Calculated properties

r²SCAN gives tetragonal MnCoSn4 (#97) (remark: doubtful) a volume of 20 Å³/atom. GGA-PBEsol gives Sc6Zn7 (R-3m) a volume of 18 Å³/atom. r²SCAN predicts that orthorhombic Ti4Cu5Ag (#65) has a volume of 14 Å³/atom. SevenNet-0 (machine-learned potential) predicts that Ti4SiC2Sb (P-6m2) has a volume of 14 Å³/atom.